Calculated properties

[DFT-PBEsol] a 3-atom Pd cluster on TiN(111), with a full layer of NH in the places of the next N, lowest form found, unreacted with the surface (remark: the same calculation in r2SCAN+rVV10 missed its lab check; an idealized termination): binding energy per atom against isolated adatoms (positive if bound) = 0.60 eV, energy to detach one atom as an isolated adatom = 1.20 eV, energy per atom relative to the bulk metal = 2.27 eV, binding energy per atom against free atoms (positive if bound) = 2.18 eV
[hybrid DFT (HSE06)] α-quartz silicon dioxide (P3221, no. 154), H_i, energetically preferred configuration in each charge state (remark: not checked against measurements): change in formation energy at a hydrostatic volume change of -1.5% (charge +1, Fermi level at the valence band top) = -5 meV, change in formation energy at a hydrostatic volume change of +1.5% (charge +1, Fermi level at the valence band top) = 9 meV, change in formation energy at -2% biaxial strain in the (001) plane (charge +1, Fermi level at the valence band top) = -25 meV, change in formation energy at +2% biaxial strain in the (001) plane (charge +1, Fermi level at the valence band top) = 40 meV, change in formation energy at -1% strain under uniaxial stress along [100] in the most favourable orientation (charge +1, Fermi level at the valence band top) = -11 meV, change in formation energy at +1% strain under uniaxial stress along [100] in the most favourable orientation (charge +1, Fermi level at the valence band top) = 11 meV
[DFT (r2SCAN)] amorphous In-Ga oxide (In:Ga = 1:1), Ga atom (bonded to 4 O; 3.34 Å from the defect) at interstitial H (charge -1; as a hydroxyl; nearest metals In at 2.7 Å, In at 2.7 Å, Ga at 2.9 Å, In at 3.0 Å and In at 3.0 Å) (remark: not checked against measurements; a learned potential made the glass; metals trap two of the electrons, and in HSE06 such forms are almost never as stable as charge +1; without the cell's charged background, about 0.2 eV higher per unit of positive charge; with the core hole its sign may differ): initial-state Ga 1s binding-energy shift (relative to its element's mean in the defect-free film) = 0.03 eV, initial-state Ga 1s binding-energy shift (relative to the same atom without the defect) = 0.10 eV
[HSE06//r2SCAN+rVV10] reorganized amorphous HfO2 surface with F after removal of 0.8 O/nm² and addition of 2 F in place of each, 1.20 nm² surface cell (remark: one patch of a glass that a learned potential made): highest occupied level of the slab's upper half (relative to vacuum) = -8.14 eV, lowest unoccupied level of the slab's upper half (relative to vacuum) = -2.77 eV
[r2SCAN+rVV10//rev-vdW-DF2] reaction Sc(MeCp)2* → Sc(cyclo[C(CH2)CHCHCHCH])(MeCp)* + H* on Al/Sc-terminated Al3Sc(111) (remark: this method puts whole depositions too far uphill): reaction energy (each species adsorbed separately) = 0.02 eV
[transition-state theory on rev-vdW-DF2//r2SCAN+rVV10] bare (110) face of molybdenum, tetrakis(dimethylamido)zirconium adsorbed, 1.12 nm² supercell, gas pressure 10 Pa (remark: this method missed its lab check on desorption; crowded by its periodic images): log10 of the equilibrium fractional coverage by the intact molecule, ignoring reactions (250 °C) = 0.0
[r2SCAN+rVV10] bare Cu(100), reaction HfCl4 → HfCl3* + Cl* at a full inhibitor layer of aniline (bound by aniline → C6H6N* + ½ H2; 3.9 per nm²), 1.01 nm² cell (remark: not checked against measurements; the inhibitors move aside, over an unknown barrier; the top may be a constrained point on the way into the layer): transition-state energy (relative to the separated reactants) = -0.05 eV, activation barrier (from the adsorbed state) = 0.59 eV, shift of the transition-state energy by the inhibitor (inhibited less uninhibited surface, each at its best site) = 1.31 eV
[rev-vdW-DF2] Si2H6 adsorbed on Ir(111) precovered with 11.6 F per nm², 1.03 nm² cell (remark: a pose with a barely broken bond is lower; an adsorbate has partly split; an adsorbed state may be short-lived; it may split as it lands): net Bader charge on the adsorbate = 1.77 e, work function change on adsorption = -1.07 eV, highest harmonic wavenumber of the adsorbate = 2205 cm-1
[ωB97X-D3(BJ)] gaseous WO2(OH)⁻, singlet, anion of: hydroxodioxotungsten: shortest W-O distance (center to ligand) = 1.734 Å, longest W-O distance (center to ligand) = 1.935 Å, smallest O-W-O angle = 116 degrees, largest O-W-O angle = 123 degrees
[DFT (r2SCAN)] wurtzite GaN with Y on 8.33% of the cation sites, (0001) film at +1% biaxial strain, one quasi-random Ga44Y4N48 cell (remark: not checked against measurements): static permittivity perpendicular to c (at fixed strain) = 10.50, static permittivity along c (at fixed strain) = 11.90
[CCSD(T)//ωB97X-D3(BJ)] MoBr → Mo + Br (gas phase) (remark: not checked against measurements; includes a large, rough spin-orbit shift): bond dissociation energy at 0 K = 3.16 eV
[scalar-relativistic r2SCAN] isolated neutral Ga–Ga diatomic system, lowest-lying state found, unrestricted orbitals: expectation value of S² (0.6 Å apart) = 0.00, expectation value of S² (0.7 Å apart) = 0.00, expectation value of S² (0.8 Å apart) = 0.00, expectation value of S² (0.9 Å apart) = 2.01, expectation value of S² (1 Å apart) = 2.01, expectation value of S² (1.1 Å apart) = 2.01
[hybrid DFT (HSE06)] InGaZnO4 (P2/m), vacancy of O next to a vacancy of O, with its cations ordered, on the O site with 2 Ga + 2 Zn neighbours at a mean 1.99 Å and the O site with 2 Ga + 2 Zn neighbours at a mean 1.99 Å, net spin 1 μB at charge +1 and 0 μB at charge 0, in a metastable form at charge +1 (remark: one charge is never the lowest (negative U); such barriers missed their lab check, and real ones can be far lower): classical capture barrier from the configuration-coordinate curves (electron capture at charge +1) = 0.02 eV, Marcus capture barrier (electron capture at charge +1) = 0.02 eV, classical capture barrier from the configuration-coordinate curves (hole capture at charge 0) = 0.43 eV, Marcus capture barrier (hole capture at charge 0) = 0.34 eV
[RPBE on r2SCAN geometries] Al_i in amorphous WSi2, geometry-optimized from the largest cavities, site average (remark: the same calculation in r2SCAN missed its lab check; a learned potential made the glass; other atoms move most in some hops; a lower path may be missing; single hops understate the barrier to diffusion): barrier of the easiest single hop = 1.01 eV, solution energy at the easiest hop's saddle (against bulk Al) = 0.86 eV
[r2SCAN+SOC + a Boltzmann size-effect model] AlAg2Li (Fm-3m, no. 225), Fuchs–Sondheimer p = 0, no grain-boundary scattering, averaged over orientations (remark: not checked against measurements; its bulk resistivity comes from a calculation that missed its lab check): square-wire resistivity at 295 K (5 nm wide) = 21.8 μΩ cm, square-wire resistivity at 295 K (10 nm wide) = 13.3 μΩ cm, square-wire resistivity at 295 K (20 nm wide) = 8.98 μΩ cm, square-wire resistivity at 295 K (50 nm wide) = 6.37 μΩ cm
[r2SCAN on HSE06 geometries] ordered Hf0.5Zr0.5O2 (Pc, no. 7), V_O-Al_Hf pair, polar orthorhombic phase, Hf and Zr in alternate (001) planes, charge 0, spin 1/2, on the O site with 2 Hf and 2 Zr at a mean 2.19 Å, about C1 symmetry, nucleus: O with 2 Zr at 2.04 to 2.12 Å and 1 Hf at 2.14 Å, 5.13 Å from the atom with the most spin: quadrupole coupling eQVzz/h of ¹⁷O = 1.81 MHz, net spin on the atom (in its Voronoi cell) = 0.013 electrons
[ωB97M-V//ωB97X-D3(BJ)] gas-phase fragmentation [SnCl2(CO)]⁻ (weakly associated fragments) → [SnCl2]⁻ + CO (remark: not checked against measurements): dissociation energy at 0 K = 0.11 eV
[DFT (LDA)] tetragonal P42/nmc ZrO2, pinned to the (111) surface mesh of the polar phase at 0% biaxial strain, own lowest-energy film orientation (remark: not checked against measurements): shortest edge of the pseudocubic cell = 5.032 Å, middle edge of the pseudocubic cell = 5.034 Å, longest edge of the pseudocubic cell = 5.132 Å
[rev-vdW-DF2 with spin-orbit coupling] a 4-layer stack of MoSe2 in AbA BcB AbA BaB stacking, sites lettered from the bottom, anions in capitals (remark: not checked against measurements): valence band maximum relative to the vacuum above (at Γ) = -5.196 eV, share of the valence band maximum on layer 1 from the bottom = 13 %, share of the valence band maximum on layer 2 from the bottom = 50 %, share of the valence band maximum on layer 3 from the bottom = 32 %, share of the valence band maximum on layer 4 from the bottom = 5 %, conduction band minimum relative to the vacuum above (at 0.56 of the way from Γ to K) = -4.284 eV
[RPBE//rev-vdW-DF2] surface reaction SiI2N(CH3)2(ad) → N(CH3)2(ad) + SiI2(ad) on Si-terminated MoSi2(10-11) (hexagonal phase) (remark: not checked against measurements; the surface itself rearranges): reaction energy (each species adsorbed separately) = -0.49 eV
[transition-state theory on RPBE//r2SCAN+rVV10] hydrogen-covered (0001) face of 4H-SiC with bilayer-high surface steps, reaction SiHCl(g) + H* → SiH2Cl* (insertion in a surface bond) at a surface C atom at a step's edge, 2.62 nm² surface cell (remark: not checked against measurements): log10 of the rate of crossing the barrier in s⁻¹ (from the gas at 1 Torr, per free site, 1100 °C) = -3.5, log10 of the rate of crossing the barrier in s⁻¹ (from the gas at 1 Torr, per free site, 1350 °C) = -2.6, log10 of the rate of crossing the barrier in s⁻¹ (from the gas at 1 Torr, per free site, 1600 °C) = -1.8
[LC-ωPBE-D3(BJ)/SMD//B3LYP-D4 with no outer waters] the aqueous equilibrium [Ga(H2O)6]³⁺ + C3H6NO2⁻ ⇌ [Ga(C3H6NO2)(H2O)4]²⁺ + 2 H2O, ligand, in any protonation state: L-alaninate (remark: the same calculation in ωB97M-V/SMD missed its lab check; the method's mean absolute error on like measurements is 8.8 log units): log10 of the binding constant at 25 °C = 23.8
[ωB97X-D3(BJ)] pre-reaction complex of the gas-phase ligand exchange NbBr5 + AlH(CH3)2 → NbHBr4 + Al(CH3)2Br, spin multiplicity 1: Al-Br distance (bond that the reaction forms) = 2.68 Å, Al-Br Mayer bond order (bond that the reaction forms) = 0.30
[r2SCAN+rVV10] short-circuited Hf(0001)/wurtzite AlN(0001)/Hf(0001) capacitor, 8 cation planes thick, hcp Hf strained to fit the film, single domain, planes counted from the interface that the polarization points away from (remark: not checked against measurements; an interface reacted): density of states at the Fermi level in cation plane 7 = 0.0054 per eV per cation, density of states at the Fermi level in cation plane 8 = 0.015 per eV per cation
[LC-ωPBE-D3(BJ)/SMD//B3LYP-D4 with no outer waters] the aqueous conversion of [TaF(OH)4(H2O)] (octahedral, singlet) to [TaOF(OH)2(H2O)2] (octahedral, singlet), balanced by liquid water (remark: not checked against measurements): standard Gibbs energy change at 25 °C = 9.6 kJ/mol
[LAK on r2SCAN geometries] amorphous Ga2O3 (a-Ga2O3), O atom (neighbours Ga at 1.90 Å (which has 4 O), Ga at 1.99 Å (4 O), Ga at 2.08 Å (6 O), Ga at 2.09 Å (5 O); 2.26 Å from the defect) at an O vacancy (charge +1; the missing O was bonded to 3 Ga; nearest metals Ga at 1.7 Å, Ga at 1.9 Å, Ga at 2.0 Å, Ga at 3.1 Å and Ga at 3.4 Å) (remark: a learned potential made the glass; this form is never the stable one in HSE06): net s spin on the atom (in its PAW sphere) = 0.016 electrons, net p spin on the atom (in its PAW sphere) = 0.097 electrons
[r2SCAN+rVV10] wurtzite GaN with Zn on 16.7% of the cation sites and Si on 16.7% of the cation sites, (0001) film at -2% biaxial strain, one quasi-random Ga32Zn8Si8N48 cell (remark: not checked against measurements): electromechanical coupling kt² = 0.6 %
[r2SCAN+rVV10] Sc,Ta-codoped polar orthorhombic HfO2 (Pca2₁) with 6.25% Sc and 6.25% Ta on the cation sites, zero stress, single Hf28Sc2Ta2O64 SQS, single domain, axis 1 ∥ long axis, axis 3 ∥ P (fluorite reference) (remark: not checked against measurements): elastic constant C44 = 97 GPa, elastic constant C55 = 98 GPa, elastic constant C66 = 140 GPa
[DFT (r2SCAN)] RuAl (Pm-3m), in uniaxial strain normal to (111), lateral lattice held: longitudinal modulus (at small strain) = 400 GPa
[ωB97M-V//ωB97X-D3(BJ)] gaseous Ge2, name: digermanium: ground-state spin multiplicity = 3
[r2SCAN+rVV10] tungsten cluster (n = 6) on a monolayer MoTe2 support, lowest-energy geometry found, no chemical reaction with the support (remark: this method missed its lab check; rests on an intact structure that is metastable against reacting with the surface; the program warned about an electronic state): energy per atom relative to the bulk metal = 3.41 eV, binding energy per atom against free atoms (positive if bound) = 4.95 eV, energy to split into adsorbed clusters of 4 and 2 atoms = 6.50 eV, energy to split into adsorbed clusters of 3 and 3 atoms = 7.16 eV
[RPBE] gallium(III) arsenide (F-43m, no. 216), shear plane (001), shear direction [110], remaining stresses zero (remark: the same calculation in r2SCAN missed its lab check): ideal shear strength (first peak of the true stress) = 8.85 GPa